We ran r²SCAN on NaLiWO4 (space group R3) and found that its D_calc is 4.206 g/cm3, its mean nearest-neighbour (NN) spacing is 1.867 angstrom, its a-axis length is 15.02 angstrom, its lattice parameter c is 10.11 angstrom, its average distance from Li to its 4 nearest neighbors is 1.958 angstrom and its average distance from Na to its 4 nearest neighbors is 2.290 angstrom.
We ran r²SCAN on the (11-20) facet of TiNbC (space group R3m, rhombohedral) (6.2 Å thick) and found that its work function is 3.18 eV.
We ran PET-MAD-S 1.6 (machine-learned potential) on Rh5AgIn4 (space group P4/mmm, tetragonal) and found that its GH is 59.51 GPa, its E_VRH is 157.3 GPa, its elastic stiffness constant C11 is 188.6 GPa, its elastic stiffness constant C12 is 131.7 GPa, its elastic stiffness constant C13 is 118.8 GPa and its elastic stiffness constant C33 is 206.9 GPa.
We ran HSE06+D3(BJ) on a 2D sheet of RuS (space group P4/nmm, tetragonal) (4-layer slab) and found that its computed energy band gap is 0.00 eV.
When the (100) facet of In4GaP4Sb (space group Imm2, orthorhombic) (8.4 Å thick) is calculated with SevenNet-0 (machine-learned potential), the surface energy γ is 0.44 J m⁻².
When the (001) facet of Mg4YAg (space group Pmma, orthorhombic) (15.3 Å thick) is calculated with LDA, the computed energy band gap is 0.00 eV.
We ran r²SCAN on the neutral aluminum vacancy (site 2 of 3) in Ti2CuAl3 (space group P3m1, trigonal) (supercell of 24 atoms) and found that its avg. 1NN radial relaxation around the defect (+ outward, − inward) is -0.004 angstrom and its largest atomic shift in the host crystal is 0.054 angstrom.
When substitutional carbon on the boron site in CaB12Sn (space group Fm-3m, cubic) (substitution level 1/48) is calculated with HSE06, the computed largest eigenvalue gap in the neighborhood of the Fermi level is 0.520 eV and the computed gap between the highest occupied and lowest unoccupied levels is 0.000 eV.
When the (110) surface of SrLaAgIn (space group F-43m) (5.5 Å film) is calculated with HSEsol+SOC (remark: doubtful: it includes the strain energy of another functional's geometry), the surface energy γ is 0.63 J m⁻².
We ran LDA on the (10-11) facet of Pt3Zn2 (space group R-3m, rhombohedral) (4.8 Å thick) and found that its density of states N(E) averaged over approximately EF ± 0.2 eV is 0.660 states/eV per atom.
We ran optB88-vdW on Ta substituting for Hf (site 4 of 4) in Hf7C3 (space group R-3m) (1 in 28) and found that its density of states N(E) averaged over approximately EF ± 0.4 eV is 0.623 states/eV per atom.
When Ta2V3Sn (space group P6_3/mmc, hexagonal) is calculated with PBEsol, the enthalpy of formation is -0.08 eV atom⁻¹.
When the (100) facet of Mg2AgAlS4 (space group I-42m, tetragonal) (5.7 Å thick) is calculated with r²SCAN+rVV10, the computed smallest direct gap is 2.095 eV.
We ran PBEsol on substitutional lead on the gallium site (site 1 of 3) in Sr2Ir3AuGa4 (space group C222, orthorhombic) (substitution level 1/12) and found that its density of states N(E) averaged over approximately EF ± 0.4 eV is 0.486 states/eV per atom.
When a neutral yttrium-on-zinc antisite in YRuZn2 (space group I4/mmm, tetragonal) (vs. pure elements, 32 atoms/cell) is calculated with PBEsol, the E_f is 1.30 eV.
When Ru2Co2NiAl5 (space group R-3m) is calculated with SevenNet-l3i5 (machine-learned potential), the elastic stiffness constant C44 is 66.70 GPa, the νH is 0.343, the polycrystalline longitudinal sound velocity is 6.502 km s⁻¹, the aggregate shear-wave velocity VS is 3.179 km s⁻¹ and the Debye characteristic temperature from elastic data is 458.6 K.